Computed values

BaGaH<sub>5</sub> (space group P2<sub>1</sub>) by r²SCAN => quadrupole coupling size (Ga) 16.9 MHz, highest NQR line (Ga) 8.44 MHz
MnIn<sub>2</sub>Cr<sub>2</sub>S<sub>6</sub> (space group C2/m) by r²SCAN => quadrupole coupling size (In) 57.9 MHz, highest NQR line (In) 9.54 MHz, field gradient Vzz (Cr) 0.45 ×10²¹ V/m², field gradient's asymmetry (Cr) 0.36, quadrupole coupling size (Cr) 1.64 MHz, highest NQR line (Cr) 0.838 MHz
Mg<sub>2</sub>PdZn<sub>3</sub> (space group R-3m) by r²SCAN => quadrupole coupling size (Pd) 63.0 MHz, highest NQR line (Pd) 18.9 MHz, field gradient Vzz (Zn) -5.76 ×10²¹ V/m², field gradient's asymmetry (Zn) 0.24, quadrupole coupling size (Zn) 17.0 MHz, highest NQR line (Zn) 5.04 MHz
BaAu2In2 (space group C2/m) by r²SCAN => quadrupole coupling size (In) 61.8 MHz, highest NQR line (In) 10.2 MHz
Fr2AgNbS4 (space group Fddd) by r2SCAN+rVV10 => quadrupole coupling size (Nb) 8.09 MHz, highest NQR line (Nb) 1.35 MHz, field gradient Vzz (S) 4.35 ×10²¹ V/m², field gradient's asymmetry (S) 0.41, quadrupole coupling size (S) 7.31 MHz, highest NQR line (S) 3.75 MHz
ThNiSi (space group I41md) by r²SCAN => quadrupole coupling size (Ni) 30.3 MHz, highest NQR line (Ni) 15.2 MHz, field gradient Vzz (Si) 0.90 ×10²¹ V/m², field gradient's asymmetry (Si) 0.61
TaNb<sub>2</sub>Mn<sub>8</sub>Al (space group P3m1) by r²SCAN => quadrupole coupling size (Al) 3.11 MHz, highest NQR line (Al) 0.830 MHz
C<sub>12</sub>H<sub>18</sub>IN (space group P2<sub>1</sub>) by r2SCAN+rVV10 => quadrupole coupling size (I) 43.1 MHz, highest NQR line (I) 12.6 MHz